First-principles data

diamond cubic elemental silicon (space group Fd-3m), O interstitial adjacent to a Zn substitutional, charge -1, spin 1/2, about Cs symmetry, nucleus: Si with 1 O at 1.63 Å, 2 Si at 2.32 Å and 1 Zn at 2.48 Å, with the most spin by HSE06 -> site spin magnetisation (Voronoi-cell integration) 0.278 electrons, atomic s spin population ρ_s (PAW sphere) 0.030 electrons, p-projected spin magnetization within the atom's PAW sphere 0.106 electrons, d contribution to the site's PAW-sphere spin magnetisation 0.003 electrons